{"formula": "ZnSbO₂F", "sg": "#11", "xc": "rVV10", "density [g/cm³]": 5.555, "mean distance to the nearest neighbour [Å]": 2.017, "lattice constant a [Å]": 4.966, "lattice constant b [Å]": 3.941, "lattice constant c [Å]": 7.277, "β of the conventional cell [°]": 91.00}
{"formula": "AlNbO₄ (aluminum niobate)", "sg": "#65", "xc": "MVS", "hole mass (harmonic mean over directions) [m_e]": 1.623}